Formula, Space group, System, Theory, Remark, Result
InNiSb, F-43m, "(110) surface, 4.4 Å film", r²SCAN, -, density of electronic states g(E) within roughly 0.2 eV on either side of the Fermi level 0.536 states/eV per atom
Ba3Pd2Ga2(0 1 0) surface, Immm, 9.8 Å thin film, vdW-DF-cx, -, density of electronic states g(E) within roughly 0.2 eV on either side of the Fermi level 0.658 states/eV per atom
BaCo2N2, -, "(101) film, about 8 Å thick (on the ordered crystal's own axes), with Zn for the outermost Co", r²SCAN, doubtful, density of electronic states g(E) within roughly 0.2 eV on either side of the Fermi level 0.257 states/eV per atom; largest atomic spin magnetic moment 1.550 μB
YScIrZn, F-43m, -, r2SCAN+SOC, -, density of electronic states g(E) within roughly 0.2 eV on either side of the Fermi level 0.531 states/eV per atom; Fermi velocity averaged over the Fermi surface 5.288 10⁵ m/s
TiW, Cmme, -, TASK, -, density of electronic states g(E) within roughly 0.2 eV on either side of the Fermi level 1.188 states/eV per atom; Fermi velocity averaged over the Fermi surface 3.323 10⁵ m/s
Ag4Al3, Cm, "(010) surface, 5.9 Å film", r2SCAN+D3(BJ), -, density of electronic states g(E) within roughly 0.2 eV on either side of the Fermi level 0.322 states/eV per atom
HfAlC2(1 1 0) surface, P4/mmm, 11.3 Å thin film, MGGAC, -, density of electronic states g(E) within roughly 0.2 eV on either side of the Fermi level 0.580 states/eV per atom
Zr2SbP(11-20) surface, P63/mmc, 9.5 Å thin film, BEEF-vdW, -, density of electronic states g(E) within roughly 0.2 eV on either side of the Fermi level 0.471 states/eV per atom
BaGa2Ge2(1 0 0) surface, Cmcm, 8.8 Å thin film, r²SCAN, -, density of electronic states g(E) within roughly 0.2 eV on either side of the Fermi level 0.270 states/eV per atom
TaPdZn2, P4/mmm, -, r2SCAN+SOC, -, density of electronic states g(E) within roughly 0.2 eV on either side of the Fermi level 0.398 states/eV per atom; Fermi velocity averaged over the Fermi surface 5.730 10⁵ m/s
TiNiCu2, P4/nmm, "(001) surface, 10.4 Å film", r²SCAN, -, density of electronic states g(E) within roughly 0.2 eV on either side of the Fermi level 0.674 states/eV per atom
MnRh3Pt, P21/m, "(010) surface, 7.6 Å film", GGA-PBEsol, not the ground state, density of electronic states g(E) within roughly 0.2 eV on either side of the Fermi level 1.414 states/eV per atom; degree of spin polarisation around EF 15.14 %; largest atomic spin magnetic moment 3.816 μB
Zr2Rh2Au, P4/mbm, -, r2SCAN-L, -, density of electronic states g(E) within roughly 0.2 eV on either side of the Fermi level 0.717 states/eV per atom
HfTiCu, -, "(110) film, about 11 Å thick", optPBE-vdW, -, density of electronic states g(E) within roughly 0.2 eV on either side of the Fermi level 1.101 states/eV per atom
CaNi2Cu4(1 0 1) surface, I4/mmm, 3.8 Å thin film, GGA-PBEsol, doubtful, density of electronic states g(E) within roughly 0.2 eV on either side of the Fermi level 0.770 states/eV per atom
Ba2Zn(1 1 0) surface, I4/mmm, 14.3 Å thin film, LDA, -, density of electronic states g(E) within roughly 0.2 eV on either side of the Fermi level 1.008 states/eV per atom